DFT results

compound & space group & case & method & remark & result \\
\hline
BaTlSb & P6$_3$mc, hexagonal & (11$\bar{2}$0) slab, 9.7 Å thick film & HISS+SOC & - & calculated smallest direct gap 1.074 eV \\
ordered Ba$_{0.75}$Ca$_{0.25}$Se & Cmmm, orthorhombic & Sb$_\text{Se}$ (next to 5 Ba and 1 Ca), 1 in every 16 substituted & WC & - & calculated widest gap near the Fermi level 1.344 eV; calculated gap between filled and empty levels 0.000 eV \\
KNaMoO$_2$F$_4$ & P4/nmm, tetragonal & (1 0 0) slab, 12.0 Å thick film & BLYP & doubtful: the cells may differ in a second way, such as a distortion that only some of them made, so their differences needn't come from the stated change & electron affinity 3.56 eV \\
InSn & I4$_1$/amd, tetragonal & (1 1 0) slab, 6.9 Å thick film & DFT (LDA) & - & density of states within about 0.2 eV of the Fermi level 0.408 states/eV per atom \\